ωB97M-V//ωB97X-D3(BJ) run on gaseous MoF5(NHMe), name: pentafluoro(methylamido)molybdenum (remark: not checked against measurements) finished: vertical ionisation energy (VIE) = 10.87 eV, electron affinity (vertical) = 2.92 eV, adiabatic electron affinity = 3.61 eV, anion VDE = 4.04 eV
optB88-vdW//rev-vdW-DF2 run on the reaction CH3CH(CH3)NCHCH3* → CH3CH(CH3)NCCH3* + H* on Al-terminated θ-CuAl2(001) (remark: not checked against measurements) finished: reaction energy relative to isolated adsorbed species, without coadsorbate interactions = 0.70 eV
ωB97M-V without VV10//ωB97X-D3(BJ) run on gaseous Rh(CO)(PMe3), name: carbonyl(trimethylphosphine)rhodium (remark: not checked against measurements) finished: static isotropic electronic polarizability α_iso = 18.9 Å³
r²SCAN+rVV10 run on bare Mo(110) slab, O atom (in C5H13O2Si; bonded to C and Si) of reacted Si(nPr)(OMe)3 (split into C5H13O2Si (on Mo) and CH3O (on Mo)), 0.65 nm⁻² coverage (remark: other products may be lower) finished: r(O-C) = 1.42 Å, r(O-Si) = 1.65 Å, height h above the top non-H atom of the adsorbate-free slab = 3.5 Å
a collision-limit estimate on ωB97M-V//PBE0-D3(BJ) with Lindemann falloff run on gas-phase reaction RhF4 → RhF3 + F (remark: not checked against measurements; unsure, as CCSD(T) disagrees) finished: log10 of the upper-bound rate coefficient in s⁻¹ (300 °C, 100 Pa N2 buffer gas) = -8.1
ωB97M-V//ωB97X-D3(BJ) run on gaseous Fe(CO)3(PH3), name: tricarbonyl(phosphine)iron (remark: a ground state's spin is unsure) finished: contribution of iron 3d atomic orbitals to the molecular orbital that loses an electron on vertical ionization = 62 %, contribution of carbon 2p atomic orbitals to the molecular orbital that loses an electron on vertical ionization = 18 %, contribution of oxygen 2p atomic orbitals to the molecular orbital that loses an electron on vertical ionization = 14 %, RMS radius of the vertically ionized orbital = 1.6 Å
rev-vdW-DF2 run on loss of one H atom from adsorbed RuH2(PF3)2 to the Ru(0001) surface, leaving RuH(PF3)2* and H* (remark: this method missed its lab check; a ligand is bound by another atom than usual) finished: activation energy from the adsorbed reactant = 0.15 eV
r²SCAN on PBEsol geometries run on Ta2N [P-3m1], randomly placed Cl atoms on N sites, 3.0 per 100 lattice sites, or 9% of the N sites (remark: many defects may have changed form on relaxing) finished: approximate relative contribution of tantalum to the PDOS at EF = 95 %, approximate relative contribution of nitrogen to the PDOS at EF = 4 %, approximate relative contribution of chlorine to the PDOS at EF = 1 %
ωB97M-V//ωB97X-D3(BJ) run on the gas-phase ion-pair formation e⁻ + InCl2(NH2) → InCl(NH2)⁺ + Cl⁻ + e⁻ (remark: not checked against measurements) finished: 0 K thermochemical limit for the reaction = 7.70 eV
optB88-vdW on rev-vdW-DF2 geometries run on pristine m-WO3(001), ordered monolayer of the thiol C18H38S (R-SH → RS* + H*, R = octadecyl, H* on a surface anion), 1.84 molecules per square nanometre, with 1 in the computational cell (remark: this kind of calculation missed its lab check; such changes were mostly too negative; protons moved, so the layer isn't quite the equation's product) finished: change in work function after coating, taken as the vacuum-level step with band bending neglected = -1.20 eV
rev-vdW-DF2//r²SCAN+rVV10 run on a-Al2O3 with a surface OH coverage of 7.2 per nm², reaction [C6H6N]* + MoCl5 → Cl* + [C6H6N]MoCl4 at a full inhibitor layer of aniline (bound by aniline + OH* → C6H6N* + H2O; 4.5 per nm²), less one molecule per cell,, supercell area of 1.11 nm² (remark: not checked against measurements; from a constrained structure, not a true saddle; one patch of a glass that a learned potential made; the slab has a lower form) finished: TS energy relative to separated reactants = -0.04 eV, activation barrier from the adsorbed state = 0.57 eV
GGA-PBEsol run on 180° polarization domain wall on the (100) plane of orthorhombic Hf0.5Zr0.5O2 (space group No. 29, Pca2_1), with the tetragonal pattern reversed and the polar layers in register, cations ordered in planes that alternate along c, at -1% biaxial strain across the polar axis (remark: not checked against measurements) finished: domain wall energy density = 206.3 mJ/m², barrier for the whole wall to move one step with oxygen crossing the cation plane = 43.5 mJ/m², ΔP across the wall, with O crossing the cation plane = 132.8 μC/cm²